{"formula": "low-density a-InGaZnO4 model with ρ = 5.24 g·cm⁻³", "case": "O atom (bonded to 1 In, 1 Ga and 1 Zn; 3.66 Å from the defect) at interstitial H (charge -1; as a hydroxyl; nearest metals Ga at 2.6 Å, In at 2.7 Å, In at 2.7 Å, In at 2.9 Å and Zn at 3.0 Å)", "xc": "DFT-r2SCAN", "remark": "such values missed their lab check; a learned potential made the glass; metals trap two of the electrons, and in HSE06 such forms are almost never as stable as charge +1; includes a lasting rearrangement of the glass", "¹⁷O quadrupolar coupling constant C_Q [MHz]": -5.43, "EFG asymmetry parameter η": 0.76}